| Crystal | Symmetry | Functional | Result |
|---|---|---|---|
| ZnIn$_{2}$TeS$_{3}$ | P1, No. 1 | r2SCAN and r2SCAN+rVV10 | refractive indices for light polarised (at θ = 69° from z and φ = 139° from x) 2.511; refractive indices for light polarised (at θ = 51° from z and φ = 31° from x) 2.533; refractive indices for light polarised (at θ = 47° from z and φ = −109° from x) 2.555 |
| BaCuS$_{3}$ | P2$_{1}$, No. 4 | r2SCAN+rVV10 | mean on site force constant (Ba) 66 N/m; mean on site force constant (Cu) 105 N/m; mean on site force constant (S) 120 N/m |